Compound  Symmetry  Theory  Result
monoclinic AlLiP₂S₆  No. 15  r²SCAN+rVV10  mean Li Bader volume 3.6 Å3; mean Al Bader volume 4.8 Å3; mean P Bader volume 10.8 Å3; mean S Bader volume 29.1 Å3
RaMg2Sb2  P-3m1  r²SCAN+rVV10  mean Ra Bader volume 33.9 Å3; mean Mg Bader volume 8.1 Å3; mean Sb Bader volume 58.5 Å3
monoclinic lithium cerium yttrium selenide Li₃Ce₂YSe₆  No. 12  DFT-r2SCAN  mean Li Bader volume 4.2 Å3; mean Ce Bader volume 20.9 Å3; mean Y Bader volume 15.2 Å3; mean Se Bader volume 37.9 Å3
tetragonal intermetallic Nb₂AuGa  No. 123  DFT-r2SCAN  mean Nb Bader volume 15.2 Å3; mean Au Bader volume 21.8 Å3; mean Ga Bader volume 15.4 Å3
monoclinic magnesium palladium phosphide MgPd₃P  No. 14  DFT-r2SCAN  mean Mg Bader volume 6.1 Å3; mean Pd Bader volume 19.1 Å3; mean P Bader volume 15.4 Å3
Ta2RuPdSn2  I-42d  DFT-r2SCAN  mean Ta Bader volume 16.5 Å3; mean Ru Bader volume 21.4 Å3; mean Pd Bader volume 21.5 Å3; mean Sn Bader volume 21.3 Å3
tetragonal cadmium protactinium oxide CdPa₄O₁₀  No. 87  DFT-r2SCAN  mean Cd Bader volume 13.7 Å3; mean Pa Bader volume 15.6 Å3; mean O Bader volume 12.3 Å3
hexagonal Ge₃NbO₉Rb  No. 188  DFT-r2SCAN  mean Rb Bader volume 27.7 Å3; mean Ge Bader volume 7.9 Å3; mean Nb Bader volume 8.8 Å3; mean O Bader volume 16.9 Å3
monoclinic Br₂Pb₃Se₂  No. 12  r²SCAN+rVV10  mean Pb Bader volume 26.2 Å3; mean Se Bader volume 35.2 Å3; mean Br Bader volume 39.6 Å3
tetragonal intermetallic HfRh₅Zn₄  No. 123  DFT-r2SCAN  mean Hf Bader volume 11.9 Å3; mean Rh Bader volume 17.1 Å3; mean Zn Bader volume 10.9 Å3
TlHgUBr6  P-31c  r²SCAN+U  mean Tl Bader volume 34.8 Å3; mean Hg Bader volume 42.8 Å3; mean U Bader volume 18.9 Å3; mean Br Bader volume 41.0 Å3
HfPN3  C2/c  DFT-r2SCAN  mean Hf Bader volume 10.4 Å3; mean P Bader volume 3.5 Å3; mean N Bader volume 13.4 Å3
Ca2GdBiO6  R3  DFT-r2SCAN  mean Ca Bader volume 12.3 Å3; mean Gd Bader volume 14.8 Å3; mean Bi Bader volume 12.9 Å3; mean O Bader volume 15.5 Å3
monoclinic intermetallic Sr₂Ir₃Zn₂  No. 12  DFT-r2SCAN  mean Sr Bader volume 17.8 Å3; mean Ir Bader volume 24.7 Å3; mean Zn Bader volume 15.8 Å3
tetragonal thorium palladium silicide ThPd₂Si₂  No. 139  DFT-r2SCAN  mean Th Bader volume 21.4 Å3; mean Pd Bader volume 18.4 Å3; mean Si Bader volume 15.6 Å3
hexagonal cobalt vanadium sulfide CoV₃S₈  No. 186  DFT-r2SCAN  mean Co Bader volume 9.0 Å3; mean V Bader volume 8.7 Å3; mean S Bader volume 21.6 Å3
tetragonal radium strontium titanium oxide RaSr₃Ti₄O₁₂  No. 123  DFT-r2SCAN  mean Ra Bader volume 22.1 Å3; mean Sr Bader volume 15.6 Å3; mean Ti Bader volume 6.8 Å3; mean O Bader volume 12.5 Å3
orthorhombic intermetallic LaSnBi₃  No. 57  r²SCAN+rVV10  mean La Bader volume 24.2 Å3; mean Sn Bader volume 28.5 Å3; mean Bi Bader volume 34.8 Å3
tetragonal intermetallic MnPt₂Au  No. 123  DFT-r2SCAN  mean Mn Bader volume 10.0 Å3; mean Pt Bader volume 17.6 Å3; mean Au Bader volume 17.0 Å3
rhombohedral intermetallic Y₄Mg₃Al  No. 166  DFT-r2SCAN  mean Y Bader volume 21.7 Å3; mean Mg Bader volume 27.3 Å3; mean Al Bader volume 42.6 Å3
orthorhombic C₅H₇CdCl₂NO₂  No. 19  r²SCAN+rVV10  mean N Bader volume 9.6 Å3; mean H Bader volume 5.0 Å3; mean Cd Bader volume 15.3 Å3; mean C Bader volume 11.3 Å3; mean O Bader volume 15.5 Å3; mean Cl Bader volume 31.2 Å3
monoclinic intermetallic BaLaPd₂  No. 11  DFT-r2SCAN  mean Ba Bader volume 29.1 Å3; mean La Bader volume 23.8 Å3; mean Pd Bader volume 30.0 Å3
Mn2Se3  R-3m  r²SCAN+rVV10  mean Mn Bader volume 11.3 Å3; mean Se Bader volume 27.1 Å3
tetragonal BrCl₆CuFr₂  No. 139  r²SCAN+rVV10  mean Fr Bader volume 42.7 Å3; mean Cu Bader volume 10.4 Å3; mean Br Bader volume 25.8 Å3; mean Cl Bader volume 29.8 Å3